DFT results

Calculations on NbHf$_{3}$C$_{2}$Si$_{2}$ in P$\bar{3}$m1, trigonal (ordering with P$\bar{3}$m1 symmetry, 17% of pairs unlike) with r²SCAN yield a volume of 15 Å³ per atom.

Calculations on WSb$_{2}$ in Pa$\bar{3}$, cubic with PET-OMAD-S (machine-learned potential) yield a formation energy of 0.8 eV per atom.